Simulation summary

r²SCAN+rVV10//rev-vdW-DF2 gives the reaction Mo(C6H6)2(g) + 4 O3(g) → Mo(s) + C6H6(g) + 6 CO2(g) + 3 H2(g) (remark: this method missed its lab check, putting depositions too far uphill) a ΔE<sub>el</sub> for the reaction of -31.83 eV, a reaction Gibbs energy at 200 °C with all gaseous species at partial pressures of 1 bar of -35.31 eV, a reaction Gibbs energy at 300 °C with all gaseous species at partial pressures of 1 bar of -35.97 eV and a reaction Gibbs energy at 400 °C with all gaseous species at partial pressures of 1 bar of -36.64 eV.

ωB97M-V/SMD//B3LYP-D4 with 12 explicit outer waters gives SbF<sub>2</sub>(OH)<sub>3</sub>²⁻ (aq) (roughly square pyramidal, singlet) (remark: a species often fell apart among outer waters) a total charge on the outer waters from IAO population analysis of -0.69 e.

RPBE//r²SCAN+rVV10 predicts that the reaction N-H* + AlMe3 → N-AlMe2* + CH4 (first ligand exchange) on Si(100)-(2×1), with one NH2 and one H on each dimer, and every NH2 on the same side of the row (1.18 nm² cell) (remark: not checked against measurements) has a pre-reaction adsorption energy (negative = energetically favorable) of -0.30 eV, an E<sub>rxn</sub> (non-interacting reactants to non-interacting products) of -0.81 eV, a reaction energy from separated reactants to separated products at the most favorable site found of -1.48 eV, a ΔE (separated reactants → adsorbed products, before desorption) of -0.68 eV and an energy cost of releasing the product molecule from the surface into the gas phase of -0.13 eV.

rev-vdW-DF2 gives SiH<sub>2</sub>F* on the Si-terminated RhSi(011) surface (MnP structure type, axes b < a < c) (remark: some starts fell apart, so it may be short-lived) a q<sub>ads</sub> (Bader) of 0.22 e, an adsorption-induced work function change at a coverage of one adsorbate per 1.58 nm² of 0.08 eV and a highest harmonic wavenumber of the adsorbate of 2063 cm^-1.

DFT-r2SCAN gives Se on N's site at the I2 stacking fault on (0001) in hexagonal aluminum nitride (P6<sub>3</sub>mc, No. 186) (charge +1) a Bader charge on Se at the site closest to the fault plane of -1.68 e, a distance between selenium and its closest atom, for Se on the site nearest the fault plane of 2.276 Å, a Bader charge on Se in the bulk-like region far from the fault of -1.69 e and a distance between Se and its closest neighboring atom, far from the fault of 2.276 Å.

ωB97M-V//r²SCAN+rVV10 predicts that the etch step *Hf + *OH + HBr(g) → *Hf-Br + H2O(g) (HBr turning OH into H2O; once the site has reacted with 1 HBr) on bare amorphous HfO2 (1.19 nm² cell) (remark: not checked against measurements; a better way to the gas may need less; one patch of a glass that a learned potential made) has a reaction energy of the product desorption step of 0.79 eV.

HSE06 on r²SCAN geometries predicts that an O atom (bonded to 2 Ga and 1 Zn; 1.92 Å from the defect) at interstitial H (charge +1; as a hydroxyl; nearest metals Zn at 2.4 Å, Zn at 2.6 Å, In at 2.7 Å, Ga at 3.0 Å and In at 3.0 Å) in a-InGaZnO<sub>4</sub> (cooling rate 270 K/ps) (remark: such values missed their lab check; a learned potential made the glass; includes a lasting rearrangement of the glass) has a C_Q(¹⁷O) of 4.10 MHz.

r²SCAN+rVV10 predicts that the SnS-type SnSe monolayer (at -1% biaxial strain, in a form with the cell's two metals shifted opposite ways, on the polar form's lattice) (remark: not checked against measurements) has a total energy minus that of the polar form of 51.04 meV per 4-atom cell.